Within r2SCAN+rVV10, a surface Ru atom (bonded to 6 Al and 4 Ru, and to O of the adsorbate; 0.1 Å above the adsorbate-free surface's top heavy atom) beside intact adsorbed MoOCl4 on bare RuAl(110) (coverage 1.00 per nm²) (remark: at best metastable, as a reacted form is lower) is found to have a Ru-Al bond length (min) of 2.61 angstrom, a length of the longest ruthenium–aluminum bond of 2.67 angstrom, a smallest bond length d(Ru–Ru) of 2.91 angstrom, a longest Ru-Ru bond distance of 3.02 angstrom and a length of the Ru-O bond to the adsorbed species of 2.06 angstrom.